crystal & case & method & TS distance between the W and H atoms that become bonded [Å] & TS distance between the Al and F atoms that become bonded [Å] & TS bond length of the H–Al bond that is cleaved [Å] & TS bond length of the W–F bond that is cleaved [Å] & lower bound on the imaginary frequency of the transition state [cm⁻¹] \\
\hline
α-cristobalite SiO2(101) terminated by 4.9 non-geminal single silanol groups per nm² & reaction O-WF5* + AlHMe2 → O-WHF4* + AlMe2F (ligand swap with a co-reactant; following O-H* + WF6 → O-WF5* + HF; the grafted W is bonded to one O of the surface), A = 1.63 nm² per surface cell & r2SCAN+rVV10 & 2.44 & 2.64 & 1.68 & 1.86 & 160 \\